DFT results

tetragonal perovskite BaTiO₃, Al_Ba defect by DD-RSH-CAM (remark: the perfect host is probably unstable at 0 K; a further charge may be stable; this method missed its lab check) => highest stable charge state 1 e, lowest stable defect charge state 0.00 e
hafnon (HfSiO₄), Al_Si defect by DD-RSH-CAM (remark: a lower state may be missing; the carriers may be the host's own; a charge may not be stable; a further charge may be stable; this method missed its lab check) => highest stable charge state 1 e
cubic SrTiO₃, Ta_Ti defect by DFT-HSE06 (remark: a further charge may be stable; this method missed its lab check) => highest stable charge state 1 e, lowest stable defect charge state 0.00 e
tetragonal ZrO₂, Feᵢ defect by DD-RSH-CAM (remark: a lower state may be missing; a further charge may be stable; this method missed its lab check) => highest stable charge state 6 e, lowest stable defect charge state 0.00 e
CuAu-ordered GaAlAs₂ [P4̄m2, No. 115], Mo_Ga defect, ordered alloy by r²SCAN with HSE06 band edges => highest stable charge state 1 e, lowest stable defect charge state -1 e
AlAs, Siᵢ defect by r²SCAN with HSE06 band edges (remark: a lower state may be missing; a charge may not be stable; the guest may have taken a host atom's site) => highest stable charge state 4 e
GaSb, Znᵢ defect by DD-RSH-CAM (remark: a lower state may be missing; this method missed its lab check) => highest stable charge state 1 e, lowest stable defect charge state 0.00 e
rutile TiO₂ [P4₂/mnm, No. 136], Pd_Ti defect by DFT-HSE06 (remark: a further charge may be stable) => highest stable charge state 0.00 e
2H-WSe₂ [P6₃/mmc, No. 194], Clᵢ defect by DD-RSH-CAM (remark: a lower state may be missing; this method missed its lab check) => highest stable charge state 1 e, lowest stable defect charge state -1 e
ZnSe, P_Zn defect by r²SCAN with HSE06 band edges (remark: a charge may not be stable) => highest stable charge state 3 e
cubic In₃AlAs₄ [P4̄3m, No. 215], Siᵢ defect, ordered alloy by DFT-HSE06 (remark: a charge may not be stable; a lower state may be missing; the guest may have taken a host atom's site; this method missed its lab check) => highest stable charge state 4 e
4H-SiC, Be_C defect, lattice site of multiplicity 2 and Wyckoff letter a, bonded to 4 Si, bond lengths averaging 1.89 Å by DFT-HSE06 (remark: a further charge may be stable) => highest stable charge state 4 e, lowest stable defect charge state -2 e